Computed values

electron-attachment-induced dissociation of gaseous GaS into S⁻ and a neutral gallium atom was studied in B2GP-PLYP-D3(BJ)//ωB97X-D3(BJ) (remark: not checked against measurements), where its thermochemical threshold energy at 0 K equals 1.56 eV.

The initial uptake of (diisopropylamino)silane after the inhibitor (dimethylamino)trimethylsilane (100 Pa; a layer with a one-molecule gap in each cell wherever it stays) on bare Ru(0001) versus amorphous Si3N4 with 4.3 NH2 and 4.3 NH per nm² (10 Pa precursor partial pressure) was studied in transition-state theory on rev-vdW-DF2//r2SCAN+rVV10 (no better than guessing on published processes) (remark: this method missed its lab check on sticking probabilities; first steps on ideal surfaces, not a film's selectivity; one patch of a glass that a learned potential made; the slab has a lower form; this approach missed its lab check on selectivity; uptake on Ru(0001) may be too high; uptake on Si3N4 may be too low), where its log10 of the uptake rate on Ru(0001) over that on Si3N4 (150 °C) equals 13.3, its log10 of the uptake rate on Ru(0001) over that on Si3N4 (250 °C) equals 12.0 and its log10 of the uptake rate on Ru(0001) over that on Si3N4 (350 °C) equals 11.1.